{"compound": "Mg-doped tetragonal (P42/nmc) ZrO2 with Mg on 3.12% of cation sites and compensating vacancies on 1.56% of O sites", "system": "film constrained in plane to the (001) net of the polar phase, biaxially strained by -1%, own lowest-energy orientation, alloy modeled by one Zr31MgO63 SQS", "method": "r2SCAN+rVV10", "unit-cell volume per cation site [Å³]": 33.23, "mean of the two in-plane normal stresses (positive in tension) [GPa]": -2.6}